First-principles data

At the r²SCAN level, quaternary Heusler MnRhCoSn (F$\bar{4}$3m, no. 216) shows a formation energy per atom of -0.38 eV/atom.
At the TM level, triclinic SrAs$_2$Se$_3$S (P1, no. 1) shows a volume per atom of 27.4 Å3/atom.
At the r²SCAN level, Hf$_\text{Lu}$ in double perovskite Sr$_2$LuBiO$_6$ (site fraction 1/4) shows a lattice parameter a of 5.861 angstrom, a b-axis lattice constant of 5.954 angstrom, a lattice constant c of 10.18 angstrom, an average nearest-neighbor distance at the 6-coordinate dopant site of 2.093 angstrom and a relative change in mean atomic volume of 0.204 %.
According to DFT-LDA, a (100) slab of tetragonal SrNiAgGe (P4/nmm, no. 129) (film thickness 5.9 Å) has a density of states N(E) averaged over approximately E$_F$ ± 0.2 eV of 0.352 states/eV per atom.